HSE06 gives N on O's site next to Y on Al's site in alpha-Al2O3 [R-3c] (charge 0, spin 1/2, about C1 symmetry, nucleus: O with 4 Al at 1.86 to 1.97 Å, 2.62 Å from the atom with the most spin) a PAW-sphere p spin population of the atom of 0.027 electrons. optB88-vdW//PBE0-D3(BJ) gives the gas-phase reaction CH2CHNCCH2 → CH2CNH + C2H2 (remark: not checked against measurements) an enthalpy of reaction at 298 K of 153.3 kJ mol⁻¹. r2SCAN on HSE06 geometries predicts that a V_O-Li_Ga pair in β-gallia [C2/m, #12] (charge +2, spin 1, on the Ga site with 4 O at a mean 1.84 Å and the O site with 3 Ga at a mean 1.91 Å, about Cs symmetry, nucleus: O with 1 Li at 1.84 Å and 2 Ga at 1.89 to 2.02 Å, with the most spin, mean of 2 alike) (remark: in a test radical the isotropic part was over 25% off the all-electron value) has an isotropic hyperfine interaction with the oxygen-17 nucleus of -48.8 MHz and a uniaxial hyperfine constant b of the oxygen-17 nucleus (A∥ = a + 2b) of -56.0 MHz. PBE0-D3(BJ)//ωB97X-D3(BJ) gives the gas-phase dissociative ionization e⁻ + MgCp(SiH3) → MgCp⁺ + SiH3 + 2 e⁻ (remark: not checked against measurements) a thermochemical onset at 0 K of 9.17 eV. B3LYP-D4/C-PCM predicts that the first transition state in the aqueous cleavage of the Si-O bond of Si(NH2)2(OH)-OSiH3 (a cluster model of silicon oxynitride) by HF with HCl (3 further explicit waters, etchant at 1 mol/L, its parts already together, associative path; at this point: Si-F forms and H transfer) has an interatomic distance r(Si-O) for the bond to the departing group of 1.628 Å, an imaginary frequency (absolute value) of 193 cm^-1, an internuclear distance of the nascent Si–F bond of 2.379 Å and an angle between the forming bond and the leaving-group bond of 81 °. PBEsol on rescaled r2SCAN geometries predicts that (11-20) cleavage of silicon dioxide [P3121, #152] (alpha-quartz phase, O termination on both faces, corrugated cut with an interlock depth of 1.05 Å) (remark: not checked against measurements; may be of another magnetic state; may depend on the slab's thickness) has an unrelaxed work of separation (both surfaces combined) of 7.07 J/m2. r2SCAN+rVV10 on r2SCAN geometries gives interstitial Zr in amorphous InGaZnO4 (q = +4, EF = Eg/2 above the VBM, average of the lowest-energy sites of all cells) (remark: not checked against measurements; a learned potential made the glass) an E_sol vs. bulk Zr of -8.90 eV and a solution energy relative to a free zirconium atom of -14.86 eV. r2SCAN with semicore states gives an In atom (bonded to 4 O at 2.03 to 2.09 Å) in a-In-Ga-O (cation ratio In:Ga = 3:1) (pristine structure from quench run 8) (remark: such values missed their lab check, which had only other elements; a learned potential made the glass) a QCC C_Q for In-115 of 231 MHz. r2SCAN+rVV10 gives the reaction H2O → OH* + H* (dissociative adsorption) on bare wurtzite ZnO(10-10) (1.34 nm² cell) (remark: not checked against measurements) a reactant Ead (negative for exothermic adsorption) of -1.30 eV and an energy change on forming the product from the separated reactants of -1.32 eV. transition-state theory on RPBE//r2SCAN+rVV10 predicts that the ligand transfer F* + HBr → Br* + HF, which hands Br to a top La atom (originally bonded to 9 F) on (0001) facet of LaF3 (cell area 1.33 nm²) (remark: r2SCAN+rVV10 missed its lab check on barriers; a lower path may exist) has a log10 of the reaction rate per free site (s⁻¹) from the gas at 1 Torr and 250 °C of -0.4 and a log10 of the reaction rate per free site (s⁻¹) from the gas at 1 Torr and 350 °C of 0.0. r2SCAN gives a Li_i-Al_Ge pair in germanium-I (at the measured lattice, charge 0, C3v symmetry, atom: the defect's Al, with 4 Ge and 1 Li as neighbours) a highest single-atom vibrational wavenumber with all other atoms frozen of 392 cm^-1, a middle principal Einstein frequency of the atom with the rest of the lattice held fixed of 300 cm^-1 and an Einstein wavenumber along the softest principal axis (all other atoms fixed) of 300 cm^-1. DD-PBE0 on HSE06 geometries predicts that a Cd_Ga-Cd_Ga pair in 3C-gallium(III) phosphide (charge -1, spin 1/2, about C2v symmetry, nucleus: P with 4 Ga at 2.35 to 2.36 Å, 6.61 Å from the atom with the most spin, mean of 4 alike) (remark: the isotropic part lacks core polarization) has a ³¹P Fermi contact hyperfine constant of 6.34 MHz and a ³¹P anisotropic hyperfine coupling constant b (A∥ = a + 2b) of 5.89 MHz. r2SCAN predicts that a Ga atom (bonded to 4 O; 2.97 Å from the defect) at an O vacancy holding one H (charge +1; as H on metal; the missing O was bonded to 2 Ga and 1 Zn; nearest metals Ga at 1.7 Å, Zn at 1.8 Å, Ga at 3.0 Å, Zn at 3.3 Å and Ga at 3.5 Å) in a-Ga-Zn-O (cation ratio Ga:Zn = 2:1) (remark: not checked against measurements; a learned potential made the glass; without the cell's charged background, about 0.2 eV higher per unit of positive charge; with the core hole its sign may differ) has an initial-state Ga 1s binding energy relative to the average for gallium in the defect-free film of 0.07 eV and an initial-state ΔBE(Ga 1s) vs. the same atom without the defect of 0.21 eV. r2SCAN predicts that a Be_i center in tungsten monocarbide [P-6m2, #187] has a Bader charge on Be of 1.44 e, a magnetic moment on the Be atom of 0 Bohr magnetons, a trace of the relaxation volume tensor of 5.5 Å3 and a shortest beryllium-carbon distance of 1.72 Å. DD-PBE0 on HSE06 geometries gives a La_Hf center in hafnon (hafnium orthosilicate) (charge 0, spin 1/2, about C1 symmetry, nucleus: Si with 4 O at 1.59 to 1.65 Å, 1.65 Å from the atom with the most spin) (remark: the defect's images may have set the spin's place) a net unpaired spin inside the atomic Voronoi polyhedron of -0.008 electrons. optB86b-vdW on r2SCAN geometries gives a K_Nb center in niobium trialuminide [I4/mmm, #139] (remark: not checked against measurements) a solution energy of K relative to bulk K and bulk Nb of 5.00 eV. HSE06 predicts that a H_i-Nb_W pair in 2H-tungsten(IV) selenide (2H polytype, at the measured lattice, charge 0, C2v symmetry, local vibrational mode: the 2nd highest of 4) has an ω_harm of 1369 cm^-1. r2SCAN on HSE06 geometries gives a Mo_Al center in wurtzite aluminium nitride [P63mc, #186] (charge +1, spin 1, about C3v symmetry, nucleus: Al with 4 N at 1.86 to 1.92 Å, 3.0 Å from the atom with the most spin, mean of 3 alike) (remark: the isotropic part lacks core polarization) a ²⁷Al isotropic hyperfine coupling constant of 16.4 MHz and a ²⁷Al dipolar hyperfine coupling b (A∥ = a_iso + 2b) of 1.02 MHz. PBEsol gives Zn randomly substituted for Al in aluminium [Fm-3m, #225] (12.0 for every 100 atomic sites of the perfect crystal) a closest Zn···Zn contact of 2.77 Å, a d_min(Zn–Al) of 2.77 Å and a closest Al···Al contact of 2.78 Å. LAK on r2SCAN geometries gives an O atom (bonded to 2 Ga and 1 Zn at 1.83 to 2.05 Å) (the lower in coupling of 2 such) in a-Ga-Zn-O (cation ratio Ga:Zn = 1:1) (pristine structure from quench run 5) (remark: such values missed their lab check; a learned potential made the glass) a ¹⁷O quadrupolar coupling constant C_Q of 5.44 MHz. r2SCAN ΔSCF on r2SCAN+rVV10 geometries predicts that a C atom (bonded to 3 H and Si; one of 6 alike) of intact adsorbed SiMe3(NHSiMe3) on pristine RuAl (110) facet (at a coverage of 1.00/nm²) (remark: not checked against measurements; at best metastable, as a reacted form is lower; the hole is probably overscreened in this small cell; a charge-transfer final state, so the main line may lie higher) has a core-level C 1s binding-energy shift (relative to C bonded to 3 H and Si in gaseous SiMe3(NHSiMe3), after adding the adsorbate-free surface's work function) of 0.14 eV. RPBE//rev-vdW-DF2 gives the dissociation of adsorbed SiF into adsorbed F and Si on Ir(100) an ETS − EIS, with the adsorbed reactant as initial state of 2.42 eV. PBEsol gives the Zn_6 cluster on a 1T-PtSe2 monolayer (prior to any reaction with the substrate) (remark: the same calculation in r2SCAN+rVV10 missed its lab check; a larger cell may hold a lower, longer shape; the flat form isn't level) an energy change on going from the flat-lying to the heaped or upright form of 0.29 eV. r2SCAN molecular dynamics predicts that the recoil ejection of MoH from the surface of clean Mo(110) surface after addition of 3.6 H/nm² (kick along the outward normal to the group MoH as a whole with ligands that it shared with its neighbours, which has 10 Mo-Mo and 2 H-Mo bonds to the surface and whose Mo lies 1.07 Å below the highest atom, 0.84 nm² cell at 0 K) (remark: this method missed its lab check on differences between elements' cohesive energies) has a threshold recoil energy (at which the Mo leaves as Mo) of 7.80 eV. optB88-vdW//rev-vdW-DF2 gives the Si2Cl6* → SiCl2SiCl3* + Cl* step on a NiSi(111) slab with Ni/Si termination and 1.9 Me-amd per nm² already adsorbed (1.54 nm² cell, Me-amd: N,N'-dimethylacetamidinate) (remark: the same calculation in rev-vdW-DF2 missed its lab check on clean surfaces' barriers; the search may have missed a lower arrangement of the layer; the clean surface's cell may differ in width) an ETS(covered) − ETS(clean), both relative to the gas phase of -0.19 eV. r2SCAN predicts that vacancy-assisted rhodium migration in Ru2Al3 [I4/mmm, #139] (starting from Rh_Al + V_Al, lowest-energy pair with Rh moved to the Ru site) (remark: this method missed its lab check; an upper bound) has a diffusion activation energy at constant vacancy concentration of 0.75 eV. HSE06 predicts that interstitial Ag in rutile GeO2 [P42/mnm] (remark: a lower state may be missing; less sure for a partly filled d or f shell; the host's gap may be too narrow; this method missed its lab check) has a (+3/+2) thermodynamic transition level above the valence band edge of 0.66 eV, a (+3/+2) thermodynamic transition level below the conduction band edge of 3.11 eV, a (+2/+1) thermodynamic transition level above the valence band edge of 1.65 eV and a (+2/+1) thermodynamic transition level below the conduction band edge of 2.13 eV. HSE06 on r2SCAN geometries gives an O atom (bonded to 1 In and 2 Ga; 2.88 Å from the defect) at an O vacancy holding two H (charge +2; as one H on metal and a hydroxyl; the missing O was bonded to 2 In and 1 Ga; nearest metals Ga at 1.8 Å, In at 2.3 Å, In at 2.9 Å, In at 3.7 Å and Ga at 3.7 Å) in a-In-Ga-O (cation ratio In:Ga = 1:1) (remark: such values missed their lab check; a learned potential made the glass) a ¹⁷O quadrupolar coupling constant C_Q of 4.21 MHz. r2SCAN predicts that R3m-phase InGaZnO4 doped on the Zn site at Ti/(Ti + Zn) = 25 at.% (3.1×10²¹ Ti atoms/cm³) (Ga and Zn ordered into separate layers, periodic C1h impurity centers in the neutral charge state, lattice vectors from r2SCAN before doping, SOC off) (remark: not checked against measurements; another form is close in energy, and other methods may prefer it) has an EF relative to the CB edge of 1.909 eV. HSE06 ΔSCF on r2SCAN geometries predicts that a Ge_Si-Be_Si pair in 4H-carborundum [P63mc, #186] (4H polytype, charge -2, on the Si site with 4 C at 1.89 to 1.90 Å, atom: Be with 4 C at 1.87 to 1.92 Å, part of the defect) (remark: such values missed their lab check, which had only other elements) has a Be 1s core-level binding energy shift relative to substitutional Be on the Si site in charge state -2 of -0.07 eV. DD-RSH-CAM gives a Cr_Y center in rhombohedral yttrium oxide fluoride [R-3m, #166] a nearest-neighbour distance dNN of Cr (neighbour: O), charge +3 of 1.58 Å, a displacement of Cr from the lattice site in charge state +3 of 0.78 Å, a nearest-neighbour distance dNN of Cr (neighbour: O), charge +2 of 1.63 Å, a displacement of Cr from the lattice site in charge state +2 of 0.74 Å, a nearest-neighbour distance dNN of Cr (neighbour: O), charge +1 of 1.75 Å and a displacement of Cr from the lattice site in charge state +1 of 0.65 Å. r2SCAN gives substitutional Mo on the Al sublattice at the Σ9 (221)/[1-10] STGB in CsCl-type NiAl (lowest-energy site, one solute atom per 0.74 nm²) a shortest Mo-Ni distance from the solute of 2.47 Å, a shortest Mo-Al distance from the solute of 2.65 Å, a Q_Bader(Mo solute) of 0.15 e, an atomic magnetic moment of the Mo solute, Hirshfeld partitioning of 0.00 Bohr magnetons and a Voronoi cell volume of the Mo solute of 13.3 Å3.